DFT results

1. (100)-oriented Ga3NP2 surface (I-4m2, No. 119), 7.3 Å film: HSE06 E_vac − E_VBM 5.49 eV
2. (11-20)-oriented Ga2PSb surface (P3m1, No. 156), 6.1 Å film: r²SCAN+rVV10 E_vac − E_VBM 5.30 eV
3. rhombohedral BaBiO3 (R-3), (11-20) surface, 6.2 Å film: HSEsol E_vac − E_VBM 5.95 eV
4. (100)-oriented AgCuAl2Se4 surface (I-42m, No. 121), 14.0 Å film: LDA E_vac − E_VBM 5.72 eV
5. (100)-oriented Pb3CdS4 surface (Imm2, No. 44), 8.1 Å film: HSE12+SOC E_vac − E_VBM 5.49 eV
6. Ta2VO6 (P-31m), (11-20) surface, 10.3 Å film: LDA+U E_vac − E_VBM 5.04 eV
7. (100)-oriented BaBiS2F surface (P4/nmm, No. 129), 6.3 Å film: HSE06 E_vac − E_VBM 4.47 eV
8. (100)-oriented BaAgVTe3 surface (P2_1/m, No. 11), 7.8 Å film: HISS E_vac − E_VBM 5.10 eV